First-principles data

Task: estimate the PBE+D3(BJ) result for a 2D form of In<sub>2</sub>Sb<sub>2</sub>Se<sub>3</sub>Te<sub>3</sub> (Cm) (2 layers).
Answer: mean distance to the nearest neighbour 2.817 Å, height between the outermost atoms 16.79 Å and mean spacing of the layers 9.644 Å

Q: What does GGA-PBEsol give for a (100) film of VO2 (about 11 Å thick, with S for the outermost O)?
A: The mean distance to the nearest neighbour is 1.895 Å, the height between the outermost atoms is 12.11 Å and the distance from a replaced site to the nearest atom of the rest of the film is 2.246 Å.

Task: estimate the GGA-PBEsol result for the (11-20) surface of Ga2Al3As4Sb (R3m) (6.1 Å film).
Answer: mean distance to the nearest neighbour 2.467 Å, distance between the film's outermost nuclei 4.938 Å and shortest distance between two atoms 2.429 Å

Q: What does GGA-PBEsol give for a (100)-oriented surface of MnP (Pnma) (5.2 Å film)?
A: The mean distance to the nearest neighbour is 2.279 Å, the distance between the film's outermost nuclei is 4.464 Å and the shortest distance between two atoms is 2.266 Å.

Q: What does LDA give for a (110)-oriented surface of GaSb (6.4 Å film)?
A: The mean distance to the nearest neighbour is 2.623 Å, the distance between the film's outermost nuclei is 4.809 Å and the shortest distance between two atoms is 2.615 Å.

Q: What does GGA-PBE give for a (11-20)-oriented surface of CdSe (P6<sub>3</sub>/mmc) (10.2 Å film)?
A: The mean distance to the nearest neighbour is 2.710 Å, the distance between the film's outermost nuclei is 10.40 Å and the shortest distance between two atoms is 2.499 Å.

Q: What does r²SCAN give for the (10-10) surface of wurtzite ZnSe (P63mc) (6.9 Å film)?
A: The mean distance to the nearest neighbour is 2.375 Å, the distance between the film's outermost nuclei is 5.045 Å and the shortest distance between two atoms is 2.333 Å.

Task: estimate the GGA-PBE result for the (010) surface of MgCdZn4O6 (Cm) (5.0 Å film).
Answer: mean distance to the nearest neighbour 1.930 Å, distance between the film's outermost nuclei 3.708 Å and shortest distance between two atoms 1.870 Å